First-principles data

ordered Mg₀.₂₅Cd₀.₂₅Zn₀.₅S (space group P3m1, #156) by PBEsol+D3(BJ) -> hole effective mass mh* harmonically averaged over directions 0.500 m_e
LuScTa₂O₈ (space group Cm, #8), -3% [100] uniaxial strain by r²SCAN (remark: doubtful) -> hole effective mass mh* harmonically averaged over directions 6.035 m_e
BaPbHf₂O₆ (space group P4/mmm, #123) by r²SCAN (remark: doubtful) -> hole effective mass mh* harmonically averaged over directions 1.553 m_e
Cs₄F₂ICl (space group P4/mbm, #127) by DFT-LDA -> hole effective mass mh* harmonically averaged over directions 1.010 m_e
AgLiSb2F12 (space group R-3m) by GGA-PBEsol (remark: doubtful) -> hole effective mass mh* harmonically averaged over directions 4.828 m_e
ordered Ge₀.₅Sn₀.₅Si₂N₄ (space group P1, #1), -2.4% [100] uniaxial strain by GFN1-xTB (tight binding) (remark: doubtful) -> hole effective mass mh* harmonically averaged over directions 2.396 m_e
ordered Ge₀.₅Si₀.₅O₂ (space group P2₁, #4), pressure: 6 GPa by GGA-PBEsol -> hole effective mass mh* harmonically averaged over directions 1.843 m_e
lanthanum tantalate (space group P4̄m2, #115) by MS2 -> hole effective mass mh* harmonically averaged over directions 8.728 m_e
Mg₄HfSiO₈ (space group C2/m, #12), +1% [010] uniaxial strain by GGA-PBE (remark: doubtful) -> hole effective mass mh* harmonically averaged over directions 3.711 m_e
ordered Ga₀.₈Al₀.₂As (space group R3m, #160) by GGA-PBE -> hole effective mass mh* harmonically averaged over directions 0.065 m_e
Na₂H₆SeSO₁₀ (space group P1, #1) by r²SCAN (remark: doubtful) -> hole effective mass mh* harmonically averaged over directions 8.162 m_e
zirconium germanate (space group I4̄m2, #119) by PBEsol+U (remark: doubtful) -> hole effective mass mh* harmonically averaged over directions 5.958 m_e
CaSc₂ZrO₆ (space group R32, #155) by GGA-PBEsol -> hole effective mass mh* harmonically averaged over directions 0.783 m_e
Pb₂BiTaO₆ (space group Pmm2, #25) by rev-vdW-DF2 -> hole effective mass mh* harmonically averaged over directions 1.431 m_e
ordered Cs₀.₅Rb₀.₅Br (space group P4/mmm, #123), using the CsRbCl₂ cell parameters by PBE+D3(BJ) (remark: doubtful) -> hole effective mass mh* harmonically averaged over directions 1.221 m_e
SnSi₅Ge₆ (space group Cm, #8), -2.4% [100] uniaxial strain by GGA-PBE (remark: doubtful: the gap is so narrow that the bands may be inverted) -> hole effective mass mh* harmonically averaged over directions 0.127 m_e
tetragonal zircon bismuth vanadate, -2.4% [110] uniaxial strain by DFT-LDA -> hole effective mass mh* harmonically averaged over directions 0.737 m_e, strain energy per atom 0.660 meV per atom, uniaxial stress σ (positive in tension) -0.619 GPa
SrPbTiSnO6 (space group R3m), +1.5% uniaxial strain along [0001], other dimensions held by GGA-PBE (remark: doubtful) -> hole effective mass mh* harmonically averaged over directions 1.375 m_e
cubic strontium stannate (space group Pm3̄m, #221) by DFT-LDA (remark: doubtful) -> hole effective mass mh* harmonically averaged over directions 0.979 m_e
InAl₅P₆ (space group Pmm2, #25) by GGA-PBE -> hole effective mass mh* harmonically averaged over directions 0.448 m_e
In₂Al₃BN₆ (space group P3m1, #156) by GGA-PBE (remark: doubtful: the gap is so narrow that the bands may be inverted) -> hole effective mass mh* harmonically averaged over directions 0.540 m_e
ordered Ga₀.₅Al₀.₅P (space group R3m, #160), +3.6% shear deformation between [0001] and [11̄00] by GGA-PBEsol -> hole effective mass mh* harmonically averaged over directions 0.275 m_e, strain energy per atom 3.203 meV per atom, shear stress component 1.373 GPa
ordered In₀.₅Al₁.₅O₃ (space group R3, #146), (0001) biaxial strain, ε = +0.8% by GGA-PBEsol (remark: doubtful) -> hole effective mass mh* harmonically averaged over directions 3.464 m_e
WMoSe4 (space group P-6m2), +0.8% biaxial strain in the (0001) plane by GFN1-xTB (tight binding) -> hole effective mass mh* harmonically averaged over directions 0.640 m_e, strain energy per atom 1.389 meV per atom, average in-plane normal stress (+ tensile, − compressive) 1.394 GPa